According to DFT (PBEsol), Cs2TiCl3Br3 in R3m has a C13 of 6.16 GPa, a C33 of 20.83 GPa and a C44 of 5.39 GPa.